Simulation summary

We ran r2SCAN+rVV10 with HSE06 band edges on LaCu2(10-10) (P6/mmm)/La2TiO5(001) (Pnma) (remark: this method failed a lab check: a barrier's change between two metals on one substrate) and found that its electron barrier height is 0.646 eV and its hole barrier height is 4.45 eV.
We ran r2SCAN+rVV10 with HSE06 band edges on the Mo(110)/MgWO4(010) (wolframite type) interface and found that its electron barrier height is 0.514 eV.